Simulation summary

indium gallium oxide (amorphous, 1 In per 5 Ga), no defects by r²SCAN with semicore states (remark: such values missed their lab check; a learned potential made the glass) -> average magnitude of the ¹⁷O quadrupole coupling constant C_Q (mean of 8 melt-quenched structures) 4.94 MHz, lowest per-sample mean magnitude of the ¹⁷O nuclear quadrupole coupling constant C_Q across 8 quenched samples 4.79 MHz, average magnitude of the ¹⁷O quadrupole coupling constant C_Q, highest of 8 melt-quenched structures 5.25 MHz, 1σ spread of the average magnitude of the ¹⁷O nuclear quadrupole coupling constant (C_Q) over 8 quenched structures 0.18 MHz, mean size of the quadrupole coupling C_Q of ⁷¹Ga, mean over 8 quenched samples 18.3 MHz, gallium-71 mean absolute C_Q (min of 8 quenched samples) 17.1 MHz
amorphous Ga-Zn oxide (Ga:Zn = 1:1), 90 O atoms, defect-free, quenched sample 7 by LAK on r²SCAN geometries (remark: such values missed their lab check; a learned potential made the glass) -> avg. ¹⁷O QCC magnitude (C_Q, all sites) 3.82 MHz, average absolute nuclear quadrupole coupling constant (C_Q) of ¹⁷O for the 60 sites with 3-fold metal coordination 4.45 MHz, average absolute nuclear quadrupole coupling constant (C_Q) of ¹⁷O for the 30 sites with 4-fold metal coordination 2.56 MHz
gallium zinc oxide (amorphous, 1 Ga per 5 Zn), no defects by r²SCAN with semicore states (remark: such values missed their lab check; a learned potential made the glass) -> average magnitude of the ¹⁷O quadrupole coupling constant C_Q (mean of 7 melt-quenched structures) 3.01 MHz, lowest per-sample mean magnitude of the ¹⁷O nuclear quadrupole coupling constant C_Q across 7 quenched samples 2.86 MHz, average magnitude of the ¹⁷O quadrupole coupling constant C_Q, highest of 7 melt-quenched structures 3.09 MHz, 1σ spread of the average magnitude of the ¹⁷O nuclear quadrupole coupling constant (C_Q) over 7 quenched structures 0.08 MHz, mean magnitude of the ⁶⁷Zn nuclear quadrupole coupling constant C_Q, averaged over 7 quenched samples 23.0 MHz, mean size of the quadrupole coupling C_Q of ⁶⁷Zn, lowest of 7 quenched samples 21.9 MHz
indium gallium oxide (amorphous, 2 In per 1 Ga), 108 O atoms, non-defective cell, melt-quench realization 8 by r²SCAN with semicore states (remark: such values missed their lab check; a learned potential made the glass) -> avg. ¹⁷O QCC magnitude (C_Q, all sites) 3.40 MHz, average absolute nuclear quadrupole coupling constant (C_Q) of ¹⁷O for the 43 sites with 3-fold metal coordination 4.67 MHz, average absolute nuclear quadrupole coupling constant (C_Q) of ¹⁷O for the 64 sites with 4-fold metal coordination 2.58 MHz
indium zinc oxide (amorphous, 5 In per 1 Zn), 102 O atoms, non-defective cell, melt-quench realization 7 by r²SCAN with semicore states (remark: such values missed their lab check; a learned potential made the glass) -> avg. ¹⁷O QCC magnitude (C_Q, all sites) 2.92 MHz, average absolute nuclear quadrupole coupling constant (C_Q) of ¹⁷O for the 30 sites with 3-fold metal coordination 4.28 MHz, average absolute nuclear quadrupole coupling constant (C_Q) of ¹⁷O for the 72 sites with 4-fold metal coordination 2.35 MHz
a-In–Ga–Zn–O with cation ratio In:Ga:Zn = 4:1:1, 102 O atoms, non-defective cell, melt-quench realization 5 by LAK on r²SCAN geometries (remark: such values missed their lab check; a learned potential made the glass) -> avg. ¹⁷O QCC magnitude (C_Q, all sites) 2.94 MHz, average absolute nuclear quadrupole coupling constant (C_Q) of ¹⁷O for the 37 sites with 3-fold metal coordination 4.20 MHz, average absolute nuclear quadrupole coupling constant (C_Q) of ¹⁷O for the 61 sites with 4-fold metal coordination 2.26 MHz, average absolute nuclear quadrupole coupling constant (C_Q) of ¹⁷O for the 4 sites with 5-fold metal coordination 1.63 MHz
a-In–Ga–Zn–O with cation ratio In:Ga:Zn = 5:1:3, no defects by LAK on r²SCAN geometries (remark: such values missed their lab check; a learned potential made the glass) -> average magnitude of the ¹⁷O quadrupole coupling constant C_Q (mean of 6 melt-quenched structures) 2.80 MHz, lowest per-sample mean magnitude of the ¹⁷O nuclear quadrupole coupling constant C_Q across 6 quenched samples 2.62 MHz, average magnitude of the ¹⁷O quadrupole coupling constant C_Q, highest of 6 melt-quenched structures 2.91 MHz, 1σ spread of the average magnitude of the ¹⁷O nuclear quadrupole coupling constant (C_Q) over 6 quenched structures 0.11 MHz, mean magnitude of the ⁶⁷Zn nuclear quadrupole coupling constant C_Q, averaged over 6 quenched samples 21.0 MHz, mean size of the quadrupole coupling C_Q of ⁶⁷Zn, lowest of 6 quenched samples 19.9 MHz
indium zinc oxide (amorphous, 1 In per 1 Zn), 90 O atoms, non-defective cell, melt-quench realization 7 by r²SCAN with semicore states (remark: such values missed their lab check; a learned potential made the glass) -> avg. ¹⁷O QCC magnitude (C_Q, all sites) 2.87 MHz, average absolute nuclear quadrupole coupling constant (C_Q) of ¹⁷O for the 21 sites with 3-fold metal coordination 4.54 MHz, average absolute nuclear quadrupole coupling constant (C_Q) of ¹⁷O for the 69 sites with 4-fold metal coordination 2.37 MHz
gallium zinc oxide (amorphous, 1 Ga per 2 Zn), 84 O atoms, non-defective cell, melt-quench realization 5 by r²SCAN with semicore states (remark: such values missed their lab check; a learned potential made the glass) -> avg. ¹⁷O QCC magnitude (C_Q, all sites) 3.63 MHz, average absolute nuclear quadrupole coupling constant (C_Q) of ¹⁷O for the 43 sites with 3-fold metal coordination 4.71 MHz, average absolute nuclear quadrupole coupling constant (C_Q) of ¹⁷O for the 40 sites with 4-fold metal coordination 2.52 MHz